* La3Ag6In5 [Immm]: r²SCAN unscreened plasma energy of free electrons 3.34 eV, least unscreened plasma energy over polarisations 3.08 eV, lowest plasmon 10.96 eV, plasmonic quality −ε1/ε2 at 633 nm 0.13, sunlight absorbed by an opaque piece 41 %, daylight through a 10 nm film 27 %
* Ca3PdAg2 [Cmmm]: r²SCAN permittivity at 633 nm (ε1) -12, permittivity at 633 nm (ε2) 7.0
* Pb2OF2 [P42/nmc]: r²SCAN bulk modulus 33 GPa
* BaMg2Sn2O7 [I4/mmm]: r²SCAN volume 12.3 Å³/atom
* claudetite II (arsenic trioxide): r2SCAN+rVV10 electron mass (at 10° from a) 0.62 m_e, electron mass (along b) 1.1 m_e, electron mass (at 10° from the normal to the ab plane) 2.4 m_e
* Sm2AlGe3 [Pnma]: r²SCAN nearest neighbours (Ge–Ge) 2.54 Å, nearest neighbours (Al–Ge) 2.56 Å, nearest neighbours (Sm–Ge) 3.02 Å
* NiSiSe3 [C2/m]: r2SCAN+rVV10 energy above hull 56 meV/atom, cohesive energy 3.97 eV/atom, density 4.73 g/cm³
* Mg2FeSbO6 [P2_1/m]: r2SCAN+U elastic constant (C11) 283 GPa, elastic constant (C12) 104 GPa, elastic constant (C13) 114 GPa, elastic constant (C22) 314 GPa, elastic constant (C23) 114 GPa, elastic constant (C33) 358 GPa